Calculated properties

r2SCAN+rVV10 predicts that monolayer NbOBr$_{2}$ (NbOI$_{2}$ type) (at +4% strain along the metal-oxygen chain axis with the other axis held, uniform polarization reversal at fixed lattice) (remark: not checked against measurements) has a switching barrier of 178.26 meV per 8-atom cell.
PBEsol predicts that NbOI$_{2}$-structured NbOI$_{2}$ in the monolayer limit (at +2% biaxial strain, uniform polarization reversal at fixed lattice) (remark: not checked against measurements) has a switching barrier of 30.12 meV per 8-atom cell.
LDA predicts that monolayer NbOCl$_{2}$ (NbOI$_{2}$ type) (at +4% strain along the metal-oxygen chain axis with the other axis held, uniform polarization reversal at fixed lattice) (remark: not checked against measurements) has a switching barrier of 110.24 meV per 8-atom cell.